1. Hf2VC3 (P-3m1), (10-10) surface, 8.2 Å film: v2-sregTM density of states N(E) averaged over approximately E_F ± 0.2 eV 0.467 states/eV per atom
2. Bi2Ge3O9 (P63/m): MACE-MPA-0+D3(BJ) (machine-learned potential) formation energy per atom -1.7 eV per atom
3. ZrTi3Cu2Au6 (I4mm): r2SCAN meta-GGA density of states N(E) averaged over approximately E_F ± 0.4 eV 0.457 states/eV per atom, spin polarization ratio near the Fermi energy 37.82 %, maximum atom-resolved spin moment 0.668 μB, ΔE_mix vs. P4mm Zr2CuAu3 and P4mm Ti2CuAu3 3.688 meV per atom
4. Si2 Y1 (P6/mmm), substitutional Mg impurity at the Si site, substituted fraction x = 1/16: DFT (PBEsol) density of states N(E) averaged over approximately E_F ± 0.4 eV 0.468 states/eV per atom
5. Au8 Mg2 Pd1 (001) (C2/m), d_slab = 18.6 Å: HSE06 hybrid DFT (remark: doubtful: it includes the strain energy of another functional's geometry) surface energy γ 1.1 J/m^2
6. F2 Mn1 O8 P2 V1 (P-1), neutral vacant F site, relative to the pure elements, supercell of 28 atoms: r2SCAN meta-GGA E_f 3.2 eV
7. Br6 Mn2 Pb1, ultrathin sheet: BEEF-vdW electron affinity 4.6 eV
8. Fe1 Ni5 (Cmmm): DFT-LDA magnetization M 1.0 Bohr magnetons per atom
9. Mn1 Pd1 S2 (10-10) (R-3m), d_slab = 4.5 Å: DFT (PBEsol) magnetization M 0.5 Bohr magnetons per atom
10. Hf5 N6 Nb1 (R32): HSE06 hybrid DFT density of states N(E) averaged over approximately E_F ± 0.4 eV 0.227 states/eV per atom
11. Ag4 La1 Zn8 (C2/m), neutral interstitial C atom, relative to the pure elements, supercell of 26 atoms: vdW-DF (remark: doubtful: it includes the strain energy of another functional's geometry) E_f 1.7 eV
12. Mg2Sc6CO (Fm-3m), neutral O vacancy, 40-atom cell: optB88-vdW density of states N(E) averaged over approximately E_F ± 0.4 eV 0.989 states/eV per atom
13. Ag1 Au2 Sr1 Zn2 (11-20) (P-3m1), d_slab = 8.9 Å: DFT (PBEsol) calculated VBM–CBM gap 0.0 eV
14. Mg4La2PtCu (Amm2): DFT (PBEsol) calculated VBM–CBM gap 0.0 eV
15. Ru9 Sb8 Zn7 (Fm-3m), substitutional Mg impurity at the Zn site (8-fold site), substituted fraction x = 1/7: HSE06 hybrid DFT substitution energy E_sub 0.6 eV
16. Bi1 Ca1 Cl1 S2 (100) (C2/m), d_slab = 6.6 Å: MACE-MPA-0 (machine-learned potential) surface energy γ 0.3 J/m^2